r2SCAN predicts that ScRbGeS4 in P21/m, monoclinic has a r2SCAN gap without the coupling of 1.97 eV. r2SCAN gives Ba2LaSbO6 in Fm-3m a mean Bader basin volume (Ba) of 24.4 Å³, a mean Bader basin volume (La) of 17.1 Å³, a mean Bader basin volume (Sb) of 8.8 Å³ and a mean Bader basin volume (O) of 14.7 Å³.